DFT results

With rev-vdW-DF2, we obtain for Ta5Cu (Cmmm) a formation energy of 0.12 eV atom⁻¹.